Compound  System  Functional  Remark  Computed second-lowest majority-spin impurity band in the forbidden gap, mean energy relative to the valence band edge [eV]  Computed second-lowest majority-spin in-gap impurity band bottom above the VBM [eV]  Computed top of the second-lowest majority-spin impurity band in the gap above the valence band edge [eV]  Band filling of the second-lowest majority-channel impurity band inside the gap [%]  Percentage of the second-lowest majority-spin gap impurity band residing on the Nb atom [%]  Weight of the second-lowest majority-spin in-gap impurity band on the atoms neighboring Nb [%]
MgZnO2 (Pmc21) with Nb on 12.5% of the Zn sites (2.6×10²¹ cm⁻³)  ordered alloy, periodic array of neutral dopants, at the undoped r2SCAN lattice, site symmetry m, no spin-orbit coupling  LAK on r2SCAN geometries  not checked against measurements; the host is distorted throughout the cell; another form is close in energy, and other methods may prefer it  3.17  3.14  3.19  100  80  12